Simulation summary

gas-phase reaction Al(MeCp)(CH3)2 → AlH(CH3)2 + cyclo[C(CH2)CHCHCHCH] by ωB97M(2)//PBE0-D3(BJ) (remark: the same calculation in ωB97M-V missed its lab check on main-group barriers; the saddle lies below the separated products; a bond opens before this saddle, over an unknown barrier) → activation enthalpy at 298 K (one step) 188.4 kJ/mol
gas-phase reaction As(NEt2)3 → As(NHEt)(NEt2)2 + C2H4 by ωB97M-V//PBE0-D3(BJ) (remark: not checked against measurements) → activation enthalpy at 298 K (one step) 264.6 kJ/mol, Gibbs energy of activation at 298 K and 1 bar (one step) 265 kJ/mol, Gibbs energy of activation at 500 K and 1 bar (one step) 265 kJ/mol, Gibbs energy of activation at 700 K and 1 bar (one step) 264 kJ/mol
the gas-phase reaction WF6 + SiH3OH → W(OSiH3)F5 + HF, second reactant: a molecular model of a lone silanol, in its smallest model; surface modeled: silica by ωB97M-V//ωB97X-D3(BJ) (remark: not checked against measurements) → activation enthalpy at 298 K (from separated reactants, singlet path) 54.9 kJ/mol
gas-phase reaction Te(iPr)2 + NH3 → Te(iPr)(NH2) + C3H8 by ωB97M-V//PBE0-D3(BJ) (remark: not checked against measurements; the barrier from the reactants' complex may be much higher) → activation enthalpy at 298 K (one step, from separated reactants) 248.9 kJ/mol, Gibbs energy of activation at 298 K and 1 bar (one step, from separated reactants) 291 kJ/mol, Gibbs energy of activation at 500 K and 1 bar (one step, from separated reactants) 321 kJ/mol, Gibbs energy of activation at 700 K and 1 bar (one step, from separated reactants) 351 kJ/mol